PdPtCoV(100) surface in I4̄m2, 3.7 Å slab by PBEsol+DMFT -> largest lasting moment of a d shell in the paramagnet 0.557 μB, largest instantaneous moment of a d shell 2.004 μB, mass enhancement of the quasiparticles 1.565
K2VBr6 in Fm-3m, (111) surface, 5.9 Å film by PBEsol+DMFT -> largest lasting moment of a d shell in the paramagnet 1.117 μB, largest instantaneous moment of a d shell 1.740 μB
GaNi₁₄Mo in P4/mmm by PBEsol+DMFT -> largest lasting moment of a d shell in the paramagnet 0.417 μB, largest instantaneous moment of a d shell 1.785 μB
Cd2CuP2O8 in P-1, (001) surface, 13.0 Å film by PBEsol+DMFT -> largest lasting moment of a d shell in the paramagnet 0.860 μB, largest instantaneous moment of a d shell 0.938 μB
Sn₄CoFe in I422 by PBEsol+DMFT -> largest lasting moment of a d shell in the paramagnet 0.817 μB, largest instantaneous moment of a d shell 1.882 μB, mass enhancement of the quasiparticles 1.739
RhBaSbO₆ in P312, S-on-O substitution, x_S = 16.7% by PBEsol+DMFT -> largest lasting moment of a d shell in the paramagnet 0.903 μB, largest instantaneous moment of a d shell 1.618 μB
Mo₃S₃I in R3̄ by PBEsol+DMFT -> largest lasting moment of a d shell in the paramagnet 0.154 μB, largest instantaneous moment of a d shell 1.725 μB
Cr₂Hf₄CN₅ in P3̄m1, neutral interstitial C, 48-atom supercell by PBEsol+DMFT -> largest lasting moment of a d shell in the paramagnet 2.498 μB, largest instantaneous moment of a d shell 2.830 μB
Hf6VZn5 in Cmmm by PBEsol+DMFT -> largest lasting moment of a d shell in the paramagnet 1.062 μB, largest instantaneous moment of a d shell 2.064 μB, mass enhancement of the quasiparticles 1.435
Ni₂Ge₃O₈ in C2/m by PBEsol+DMFT -> largest lasting moment of a d shell in the paramagnet 1.899 μB, largest instantaneous moment of a d shell 1.927 μB
B2 cobalt monosilicide by PBEsol+DMFT -> largest lasting moment of a d shell in the paramagnet 0.267 μB, largest instantaneous moment of a d shell 1.315 μB
CoLaBC in P4/nmm, neutral interstitial C, 32-atom supercell by PBEsol+DMFT -> largest lasting moment of a d shell in the paramagnet 0.488 μB, largest instantaneous moment of a d shell 1.498 μB
Zr2V3Al in R-3m by PBEsol+DMFT -> largest lasting moment of a d shell in the paramagnet 0.508 μB, largest instantaneous moment of a d shell 1.984 μB
ilmenite-type zinc metatitanate in R3̄, vanadium-on-Zn substitution, x_V = 12.5% by PBEsol+DMFT -> largest lasting moment of a d shell in the paramagnet 2.903 μB, largest instantaneous moment of a d shell 3.005 μB
NiCo₂Fe in R3m by PBEsol+DMFT -> largest lasting moment of a d shell in the paramagnet 1.564 μB, largest instantaneous moment of a d shell 2.280 μB, mass enhancement of the quasiparticles 2.441
Mn₂BaAs₂O in P4/mmm by PBEsol+DMFT -> largest lasting moment of a d shell in the paramagnet 3.674 μB, largest instantaneous moment of a d shell 3.835 μB